DFT results

Cd$_5$Zn$_2$SSe$_6$ (space group R3m) was studied in r²SCAN+D4 (remark: doubtful: it includes the strain energy of another functional's geometry), where its formation energy per atom equals -0.75 eV/atom.

Within DFT-PBE, MoIr (space group P$\bar{6}$m2) is found to have a formation energy per atom of -0.18 eV/atom.